r²SCAN gives hexagonal BaCaGa$_2$Si$_2$ [P6$_3$/mmc, hexagonal] a plasma energy ħω_p of 3.59 eV, an rms Fermi velocity ⟨v_F²⟩^(1/2) of 5.70 ×10⁵ m/s, an electrical resistivity times electron MFP of 22.0 ×10⁻¹⁶ Ω m², an ω$_p$,min of 2.97 eV, a Drude plasma energy (maximum over directions) of 3.87 eV and a best-axis ρλ of 18.8 ×10⁻¹⁶ Ω m².